Computed values

Compound  Space group  Method  E_form [eV/atom]
K2YTe3  P2/m  r2SCAN meta-GGA  -1.4
Pb2Pa2O7  Fd-3m  r2SCAN meta-GGA  -2.9
LaPt4Hg  P63mc  r2SCAN meta-GGA  -0.7
Y2Ir2Zn  Immm  revTPSS  -0.7